DFT results

Rb2OsF2Br4 (C2/m), Ta substituting for Os, 1 in 4; r2SCAN; net spin magnetic moment per cell: 6.991 Bohr magnetons; maximum spin magnetic moment on a single atom: 1.146 Bohr magnetons
TaW3N4 (Pmm2, No. 25), neutral Ta vacancy defect (v_Ta), 32-atom supercell, elemental reference states; PBEsol; formation enthalpy: 0.69 eV
SnTeS4 (C2/m), sheet, 3 layers; HSE06+D3; calculated band-gap energy: 1.29 eV
Al5P2Sb3 (I-4m2), (100) surface, 4.2 Å film; r2SCAN; average nearest-neighbor distance: 2.431 Å; film thickness measured between the outermost atomic centers: 3.745 Å; shortest interatomic distance: 2.280 Å
ScHfTi2Sb2(100) (I4mm, No. 107), film thickness 5.9 Å; HSE06; calculated band-gap energy: 0.00 eV
W2Pt4Ni3, (100) film, about 8 Å thick (on the ordered crystal's own axes), with Co for the outermost Ni; HSE03; magnetization M: 0.11 Bohr magnetons per atom
RhCo2Ni3Al6 (P4mm, No. 99); PBEsol; a: 2.866 Å; c-axis lattice parameter: 17.28 Å
Zn6S3Se2Te (P3m1, No. 156), Li replacing Zn (Li_Zn) (site 4 of 6), substituted fraction x = 1/18; r²SCAN+D3(BJ) (remark: doubtful); net spin magnetic moment per cell: 0.287 Bohr magnetons; maximum spin magnetic moment on a single atom: 0.056 Bohr magnetons
MgAgF4 (P21/c); r2SCAN; D(E) averaged from about 0.4 eV below to about 0.4 eV above EF: 0.348 states/eV per atom
Sc2RuNi (Fm-3m), (110) surface, 6.7 Å film; r2SCAN; workfunction: 4.07 eV
Ba3Pd3Cu (C2/m), (001) surface, 14.9 Å film; LDA; workfunction: 1.88 eV
CuNi3Al6 (Amm2, No. 38); rev-vdW-DF2 (remark: doubtful: it includes the strain energy of another functional's geometry); formation energy from the elements: -0.41 eV/atom